We ran r2SCAN+rVV10 on a Mg atom (bonded to 6 C, and to F of the surface) of intact adsorbed MgCp2 on F-terminated m-HfO2(-111) (18.3 F nm⁻²) (adsorbate coverage of 0.76 per nm²) (remark: the surface is metastable, as it has a lower form; partly dissociated, with a bond stretched by over 18%; a bond of the surface opens) and found that its shortest Mg–C bond is 2.28 angstrom, its longest Mg-C bond distance is 2.31 angstrom, its adsorbate–surface Mg–F bond length is 1.92 angstrom and its Δz above the uppermost heavy atom of the adsorbate-free surface is 1.9 angstrom.